Calculated properties

BEEF-vdW predicts that tetragonal AlRu [P4/mmm] has a density of states within about 0.4 eV of the Fermi level of 0.797 states/eV per atom.
r2SCAN predicts that Ca3Cu2O5 [Immm] has a density of states within about 0.4 eV of the Fermi level of 0.188 states/eV per atom.
vdW-DF3-opt1 predicts that YTiGe [P4/nmm] has a density of states within about 0.4 eV of the Fermi level of 1.060 states/eV per atom.
AM05 gives trigonal Sn2GeSi9 [P3m1] a density of states within about 0.4 eV of the Fermi level of 0.131 states/eV per atom.
r2SCAN predicts that monoclinic Rh3Pd2PtO6 [C2/m] has a density of states within about 0.4 eV of the Fermi level of 0.177 states/eV per atom, a highest zone-centre vibration of the computed cell of 681.8 cm⁻¹ and an energy of mixing from RhPdO2 and RhPtO2 in the R-3m structure of 1.353 meV/atom.
PBEsol gives tetragonal SrRu2SiP [I4mm] (remark: doubtful: it relaxed to a cell whose proportions differ from the given one's by over 8%) a density of states within about 0.4 eV of the Fermi level of 0.442 states/eV per atom.
LDA gives monoclinic BaSrAu4Ag2Zn4 [C2/m] a density of states within about 0.4 eV of the Fermi level of 0.370 states/eV per atom.
r2SCAN predicts that BaCdCu2Hg [F222] has a density of states within about 0.4 eV of the Fermi level of 0.509 states/eV per atom and a highest zone-centre vibration of the computed cell of 169.8 cm⁻¹.
HSE06 predicts that tetragonal Sc4AsS3 [I4/mmm] has a density of states within about 0.4 eV of the Fermi level of 0.381 states/eV per atom.
BEEF-vdW predicts that monoclinic Y3ScCu4Si4 [C2/m] has a density of states within about 0.4 eV of the Fermi level of 0.409 states/eV per atom.
r2SCAN gives hexagonal TaNb5Te6 [P-62m] a density of states within about 0.4 eV of the Fermi level of 0.654 states/eV per atom, a highest zone-centre vibration of the computed cell of 231.9 cm⁻¹ and an energy of mixing from NbTe and TaTe in the P-6m2 structure of -3.014 meV/atom.
TM gives monoclinic Ge4Te4SSe3 [Cm] a density of states within about 0.4 eV of the Fermi level of 0.411 states/eV per atom.
PBEsol+SOC predicts that Mn2Ni3Cu [P4/mmm] (on the lattice of Mn2Pd3Cu) has a density of states within about 0.4 eV of the Fermi level of 0.962 states/eV per atom, a largest spin moment on one atom of 3.549 μB and a largest orbital moment on one atom, in size of 0.015 μB.
AM05 gives trigonal Mn2NiPt9 [P-3m1] (biaxial ε∥ = +0.8%, (0001) plane) a density of states within about 0.4 eV of the Fermi level of 1.115 states/eV per atom, a spin polarisation near the Fermi level of 0.55 % and a largest spin moment on one atom of 3.662 μB.
PBEsol predicts that monoclinic La2BiO3 [C2/m] has a density of states within about 0.4 eV of the Fermi level of 0.315 states/eV per atom and a highest zone-centre vibration of the computed cell of 532.6 cm⁻¹.
In experiments on VPt3 (phase not stated), the ordered moment is 1 μB (for V, 1.7 K, atomically ordered). WC gives L12 VPt3 a density of states within about 0.4 eV of the Fermi level of 1.053 states/eV per atom, a spin polarisation near the Fermi level of 65.38 % and a largest spin moment on one atom of 1.424 μB.
LDA (VWN) predicts that monoclinic MgHfAsP [P2/m] has a density of states within about 0.4 eV of the Fermi level of 0.197 states/eV per atom.
PBEsol predicts that cubic Ni3PtN [Pm-3m] has a density of states within about 0.4 eV of the Fermi level of 1.399 states/eV per atom.
PBEsol gives TaMo3 [Immm] a density of states within about 0.4 eV of the Fermi level of 0.517 states/eV per atom and a highest zone-centre vibration of the computed cell of 261.0 cm⁻¹.
r2SCAN+rVV10 gives monoclinic La2Fe2AlSiC [Cm] a density of states within about 0.4 eV of the Fermi level of 0.462 states/eV per atom and an energy of mixing from La2Fe2Al2C and La2Fe2Si2C in the C2/m structure of -11.63 meV/atom.
r2SCAN predicts that V8MoWAl2 [I4/mmm] has a density of states within about 0.4 eV of the Fermi level of 0.915 states/eV per atom, a highest zone-centre vibration of the computed cell of 370.7 cm⁻¹ and an energy of mixing from V4MoAl and V4WAl in the P4/mmm structure of 1.067 meV/atom.
PBEsol gives orthorhombic HfPd2Au [Fmmm] a density of states within about 0.4 eV of the Fermi level of 0.295 states/eV per atom.
SG4 predicts that trigonal Nb2C [P-3m1] has a density of states within about 0.4 eV of the Fermi level of 0.497 states/eV per atom.
r2SCAN gives V10CrMo [C2/m] a density of states within about 0.4 eV of the Fermi level of 1.338 states/eV per atom, a highest zone-centre vibration of the computed cell of 294.5 cm⁻¹ and an energy of mixing from V5Cr and V5Mo in the Cmmm structure of 5.773 meV/atom.